La2S3 (Pnma), (100) surface
functional: r²SCAN
r2SCAN E_ads(N2, molecular): -0.22 eV

HfGdB4 (0001) (P6/mmm, hexagonal)
functional: r²SCAN
r2SCAN E_ads(N2, molecular): -0.94 eV